As₃GaIn₅Sb₃ (space group Cm) / PET-MAD-S 1.6 (machine-learned potential) / lowest optical phonon at the zone centre (negative if imaginary): 36.93 cm⁻¹